First-principles data

Ti₁₆OsC₈As₇ in P-6m2, No. 187
functional: r2SCAN
net magnetic moment μ: 0.00 Bohr magnetons per atom

Pb₂MnWO₆ in Fm-3m, No. 225
functional: r2SCAN+U
V/N: 13.3 Å³ per atom